{"formula": "*AlHBr → *AlH + *Br over W(110)", "xc": "harmonic transition-state theory on optB88-vdW//rev-vdW-DF2", "remark": "the same calculation in rev-vdW-DF2 missed its lab check on barriers", "log10 of the forward rate constant in s⁻¹ (200 °C)": 9.2, "log10 of the forward rate constant in s⁻¹ (300 °C)": 9.7, "log10 of the forward rate constant in s⁻¹ (400 °C)": 10.1, "log10 of the backward rate constant in s⁻¹ (300 °C, per site at unit coverages)": 9.0}